| Formula | Symmetry | Theory | Result |
|---|---|---|---|
| Ga2Cu3La | P63/mmc | r2SCAN | Ga quadrupolar coupling magnitude 0.918 MHz; max. NQR freq. (Ga) 0.459 MHz |
| TaTiGaO6 | P42nm | r2SCAN | Ti quadrupolar coupling magnitude 10.7 MHz; max. NQR freq. (Ti) 2.20 MHz; main component Vzz of the EFG tensor at Ta -13.7 ×10²¹ V/m²; η of the EFG at Ta 0.94; Ta quadrupolar coupling magnitude 1048 MHz; max. NQR freq. (Ta) 203 MHz |
| GaZr5Sb2 | I4/mcm | r2SCAN | Sb quadrupolar coupling magnitude 162 MHz; max. NQR freq. (Sb) 43.6 MHz |
| CuPt4Sr2As3 | P-4m2 | r2SCAN | Cu quadrupolar coupling magnitude 8.92 MHz; max. NQR freq. (Cu) 4.46 MHz |
| cobalt mercury thiocyanate | I-4 | r2SCAN | S quadrupolar coupling magnitude 32.5 MHz; max. NQR freq. (S) 17.6 MHz |
| Ba2CoN2 | I4/mmm | r2SCAN | Co quadrupolar coupling magnitude 264 MHz; max. NQR freq. (Co) 56.5 MHz; main component Vzz of the EFG tensor at N -2.54 ×10²¹ V/m²; η of the EFG at N 0.02; N quadrupolar coupling magnitude 1.26 MHz; max. NQR freq. (N) 0.949 MHz |
| CrMo4W4 | Fmmm | r2SCAN | Cr quadrupolar coupling magnitude 0.898 MHz; max. NQR freq. (Cr) 0.507 MHz |
| BiAgRbCs | P21/m | r2SCAN+rVV10 | Rb quadrupolar coupling magnitude 4.72 MHz; max. NQR freq. (Rb) 2.38 MHz; main component Vzz of the EFG tensor at Ag -18.7 ×10²¹ V/m²; η of the EFG at Ag 0.04; main component Vzz of the EFG tensor at Bi -24.5 ×10²¹ V/m²; η of the EFG at Bi 0.78 |
| Al2GaBiS6 | C2/c | r2SCAN+rVV10 | Ga quadrupolar coupling magnitude 16.6 MHz; max. NQR freq. (Ga) 8.42 MHz; main component Vzz of the EFG tensor at Al -2.63 ×10²¹ V/m²; η of the EFG at Al 0.51; Al quadrupolar coupling magnitude 9.33 MHz; max. NQR freq. (Al) 2.68 MHz |
| CaMg5Ga2 | Immm | r2SCAN | Ga quadrupolar coupling magnitude 8.85 MHz; max. NQR freq. (Ga) 4.57 MHz |
| LaRbSeS | R3m | r2SCAN+rVV10 | La quadrupolar coupling magnitude 27.5 MHz; max. NQR freq. (La) 5.88 MHz; main component Vzz of the EFG tensor at Se 0.97 ×10²¹ V/m²; η of the EFG at Se 0.00; main component Vzz of the EFG tensor at S 0.157 ×10²¹ V/m²; η of the EFG at S 0.00 |
| AuMg4Ge | P4/mmm | r2SCAN | Ge quadrupolar coupling magnitude 11.9 MHz; max. NQR freq. (Ge) 1.98 MHz |
| La2NiIr3Sb4 | P-4m2 | r2SCAN | Ni quadrupolar coupling magnitude 1.74 MHz; max. NQR freq. (Ni) 0.871 MHz |
| Ti2ScN3 | Immm | r2SCAN | Ti quadrupolar coupling magnitude 7.33 MHz; max. NQR freq. (Ti) 1.57 MHz |
| GaSr2GeTe5 | Cmc21 | r2SCAN+rVV10 | Ge quadrupolar coupling magnitude 25.3 MHz; max. NQR freq. (Ge) 4.20 MHz |
| MoNi9Zn2 | P4/mmm | r2SCAN | Zn quadrupolar coupling magnitude 0.943 MHz; max. NQR freq. (Zn) 0.283 MHz |
| Mo4Sc | I4/m | r2SCAN | Mo quadrupolar coupling magnitude 2.46 MHz; max. NQR freq. (Mo) 0.681 MHz |
| BiGaKH | P3m1 | r2SCAN+rVV10 | Ga quadrupolar coupling magnitude 21.4 MHz; max. NQR freq. (Ga) 10.7 MHz; main component Vzz of the EFG tensor at Bi -42.9 ×10²¹ V/m²; η of the EFG at Bi 0.00; Bi quadrupolar coupling magnitude 438 MHz; max. NQR freq. (Bi) 72.9 MHz |
| Ga6Mg2Sc | P6/mmm | r2SCAN | Mg quadrupolar coupling magnitude 1.85 MHz; max. NQR freq. (Mg) 0.554 MHz; main component Vzz of the EFG tensor at Ga 5.20 ×10²¹ V/m²; η of the EFG at Ga 0.61; Ga quadrupolar coupling magnitude 21.5 MHz; max. NQR freq. (Ga) 11.4 MHz |
| Zn4ZrLa | P6/mmm | r2SCAN | Zr quadrupolar coupling magnitude 7.61 MHz; max. NQR freq. (Zr) 2.28 MHz; main component Vzz of the EFG tensor at Zn 4.92 ×10²¹ V/m²; η of the EFG at Zn 0.00; Zn quadrupolar coupling magnitude 14.5 MHz; max. NQR freq. (Zn) 4.36 MHz |
| NiCo2Cr | P4/mmm | r2SCAN | Co quadrupolar coupling magnitude 14.3 MHz; max. NQR freq. (Co) 3.04 MHz; main component Vzz of the EFG tensor at Ni -2.45 ×10²¹ V/m²; η of the EFG at Ni 0.00; Ni quadrupolar coupling magnitude 9.61 MHz; max. NQR freq. (Ni) 4.81 MHz |
| Sc4Ge2Sb | I-42d | r2SCAN | Ge quadrupolar coupling magnitude 26.6 MHz; max. NQR freq. (Ge) 4.05 MHz; main component Vzz of the EFG tensor at Sb 7.80 ×10²¹ V/m²; η of the EFG at Sb 0.00; Sb quadrupolar coupling magnitude 102 MHz; max. NQR freq. (Sb) 30.7 MHz |
| CuPt14Ta | P4/mmm | r2SCAN | Cu quadrupolar coupling magnitude 5.40 MHz; max. NQR freq. (Cu) 2.70 MHz |
| TcK2RbO4 | I-42m | r2SCAN | K quadrupolar coupling magnitude 2.92 MHz; max. NQR freq. (K) 1.46 MHz; main component Vzz of the EFG tensor at Tc 6.10 ×10²¹ V/m²; η of the EFG at Tc 0.00; Tc quadrupolar coupling magnitude 19.0 MHz; max. NQR freq. (Tc) 3.17 MHz |
| W3VTa | Cmcm | r2SCAN | V quadrupolar coupling magnitude 0.932 MHz; max. NQR freq. (V) 0.199 MHz |
| ZnSr2N2 | I4/mmm | r2SCAN | Zn quadrupolar coupling magnitude 61.0 MHz; max. NQR freq. (Zn) 18.3 MHz; main component Vzz of the EFG tensor at N 2.98 ×10²¹ V/m²; η of the EFG at N 0.00; N quadrupolar coupling magnitude 1.47 MHz; max. NQR freq. (N) 1.10 MHz |
| CuLaBaSi3 | Fmmm | r2SCAN | La quadrupolar coupling magnitude 8.20 MHz; max. NQR freq. (La) 1.58 MHz; main component Vzz of the EFG tensor at Cu 6.52 ×10²¹ V/m²; η of the EFG at Cu 0.09; Cu quadrupolar coupling magnitude 34.7 MHz; max. NQR freq. (Cu) 17.4 MHz |
| BaN3Cl | P21/m | r2SCAN | Cl quadrupolar coupling magnitude 1.95 MHz; max. NQR freq. (Cl) 1.10 MHz |
| GaCuSr2O3S | P4/nmm | r2SCAN | Ga quadrupolar coupling magnitude 7.30 MHz; max. NQR freq. (Ga) 3.65 MHz; main component Vzz of the EFG tensor at S 1.86 ×10²¹ V/m²; η of the EFG at S 0.00; S quadrupolar coupling magnitude 3.11 MHz; max. NQR freq. (S) 1.56 MHz |
| VFeCs2S4 | Fddd | r2SCAN+rVV10 | S quadrupolar coupling magnitude 2.23 MHz; max. NQR freq. (S) 1.14 MHz |
| Sn2InCa2 | P4/mbm | r2SCAN | In quadrupolar coupling magnitude 49.3 MHz; max. NQR freq. (In) 8.21 MHz; main component Vzz of the EFG tensor at Sn -23.8 ×10²¹ V/m²; η of the EFG at Sn 0.10 |
| VNbO4 | P21/c | r2SCAN+U | V quadrupolar coupling magnitude 9.10 MHz; max. NQR freq. (V) 1.87 MHz |